Cs6K4Pd3Pt2C10 (space group C2/m) / r²SCAN / free path beyond which half of the heat is carried at 300 K by the Boltzmann equation in r2SCAN: 9.2 nm / mean lattice thermal conductivity with one isotope of each element at 300 K by the Boltzmann equation in r2SCAN: 3.31 W/(m K) / share of the heat-carrying phonons' scattering that is by four-phonon collisions at 300 K by the Boltzmann equation in r2SCAN: 21.4 %
TlTiS2 (space group P63/mmc) / r²SCAN / spin polarisation of the current, negative for the minority spin: 0.00 % / lowest plasma frequency of any direction: 1.52 eV / highest plasma frequency of any direction: 4.66 eV / resistivity times mean free path: 15.8 10⁻¹⁶ Ω m² / resistivity times mean free path, along the best axis: 11.2 10⁻¹⁶ Ω m² / resistivity times mean free path, along the worst axis: 88.1 10⁻¹⁶ Ω m²
Cu₂PdO₃ (space group Cccm) / r²SCAN+U / energy above competing phases: -2 meV/atom
BaAuSbTe₃ (space group P2₁/c) / r²SCAN / shear modulus: 14 GPa / Young's modulus: 36 GPa
OsCuAl3 (space group P3m1) / r²SCAN / volume: 15.3 Å³ per atom
Sc₃ZrN₃ (space group Cm), spin-orbit: if heavy / anisotropic Eliashberg theory in r²SCAN / superconducting temperature by anisotropic Eliashberg theory in r2SCAN, with any correction for spin-orbit coupling: 0.1 K
Hf2ZnGe2As2 (space group P-4m2) / r²SCAN / shear modulus: 71 GPa / Young's modulus: 174 GPa
ordered SiSe₁.₂S₀.₈ (space group I4̄), gap: HSE06, wavelength: 193, period: 100, width: 30, height: 150 / Meep, on r²SCAN with the gap of HSE06 / wire-grid extinction ratio at 193 nm: 39.4 dB / wire-grid transmittance at 193 nm: 26 %
ordered SnAs₀.₂₅P₀.₇₅(0001) surface (space group R3̄) / r²SCAN+rVV10 / surface energy: 0.16 J/m²
Ti₄TaN₅ (space group I4/m) / r²SCAN / density: 7.55 g/cm³ / energy above competing phases: 46 meV/atom / cohesive energy: 6.83 eV/atom / states at Fermi level: 0.40 per eV per atom
La2BiO2 (space group Ibam), (112) surface / r²SCAN / surface energy: 0.76 J/m²
ordered Sr₂.₅Ca₀.₅SnSe₂S₂ (space group Cm) / HSE / calculated band gap: 0.95 eV
KCr3S3 (space group P63/m) / r²SCAN / volume: 20.8 Å³ per atom
ScAl(BO₃)₂ (space group R3̄) / r²SCAN / calculated band gap: 4.97 eV
D03 TaW₃ / r²SCAN / shear modulus: 125 GPa / Young's modulus: 329 GPa
InGa₃BiSb₃ (space group R3m) / r²SCAN / density: 5.98 g/cm³ / energy above competing phases: 28 meV/atom / cohesive energy: 2.77 eV/atom / states at Fermi level: 0.00 per eV per atom
FePd (space group I41/amd) / r²SCAN / density: 9.79 g/cm³ / energy above competing phases: 53 meV/atom / cohesive energy: 4.44 eV/atom / states at Fermi level: 0.99 per eV per atom
Ag₂MgGeTe₄ (space group I4̄2m), temperature: 900, bands: hse06, carriers: holes, doping: 19 / strained cells' levels (r²SCAN, without spin-orbit coupling) / holes' deformation potential: 1.9 eV
Ra₆Pt₂TlBi (space group Pmc2₁) / r²SCAN+rVV10 / net magnetic moment: 0.03 μB per atom
CsInWO₄Br₂ (space group C2/m) / HSE / calculated least direct gap: 4.45 eV / calculated band gap with spin-orbit coupling: 4.31 eV / density: 4.80 g/cm³ / energy above competing phases: -1 meV/atom
KW3Te3 (space group P63/m) / r²SCAN+rVV10 / spin polarisation of the current, negative for the minority spin: 0.00 % / root-mean-square Fermi velocity: 4.20 10⁵ m/s / lowest plasma frequency of any direction: 0.16 eV / resistivity times mean free path: 113.9 10⁻¹⁶ Ω m² / resistivity times mean free path, along the best axis: 39.5 10⁻¹⁶ Ω m² / plasma frequency along a: 0.16 eV
GaAlN2 (space group I-42d) / r²SCAN+rVV10 / density: 4.78 g/cm³ / energy above competing phases: 14 meV/atom / cohesive energy: 5.27 eV/atom
Pr4BiPdSe3 (space group Amm2) / r²SCAN+rVV10 / bulk modulus: 75 GPa
KTlBi2Te4 (space group R-3m) / r²SCAN+rVV10 / density: 6.84 g/cm³ / energy above competing phases: 1 meV/atom / cohesive energy: 2.83 eV/atom